Computed values

1. SmCu2O4 (C2/c): DFT (r2SCAN) (remark: 4f moments left out) maximum magnetic moment on an individual atom 0.56 μ_B, spontaneous magnetization 0.00 T, energetic preference for ferromagnetism over the lowest-lying alternative ordering -2 meV per magnetic atom
2. AlPS4 (P222): hybrid DFT (HSE06) calculated minimum vertical gap between the valence and conduction bands 3.86 eV